[r²SCAN] tetragonal La3N6Ta2 (space group No. 139), He(i) center: binding energy of one added He atom = -0.93 eV, volume that one added He atom takes up = 3.1 Å³, change of the cell's net moment with one He atom added = 0.00 μB
[r²SCAN] monoclinic N8Ti5Zr2 (space group No. 12), He(i) center: binding energy of one added He atom = -0.89 eV, volume that one added He atom takes up = 1.8 Å³, change of the cell's net moment with one He atom added = 0.00 μB
[r²SCAN] rhombohedral C4Ga2Ti5 (space group No. 166), He(i) center: binding energy of one added He atom = -1.29 eV, volume that one added He atom takes up = 1.6 Å³, change of the cell's net moment with one He atom added = 0.00 μB
[r²SCAN] A15 V3Si (space group Pm-3n), interstitial He: binding energy of one added He atom = -3.66 eV, volume that one added He atom takes up = 4.9 Å³, change of the cell's net moment with one He atom added = -2.89 μB